1. bare Co(0001) versus amorphous SiO2 with 4.1 OH per nm², initial uptake of tricarbonyl(trimethylenemethane)ruthenium after the inhibitor ethanol (100 Pa; a layer with a one-molecule gap in each cell wherever it stays), precursor at 10 Pa: transition-state theory on r2SCAN+rVV10 (no better than guessing on published processes) (remark: this method missed its lab check on sticking probabilities; first steps on ideal surfaces, not a film's selectivity; one patch of a glass that a learned potential made; the reference surface relaxed to a lower form; the slab has a lower form; this approach missed its lab check on selectivity; uptake on Co(0001) is rough) log10[uptake rate on Co(0001) / uptake rate on SiO$_2$] at 150 °C -4.5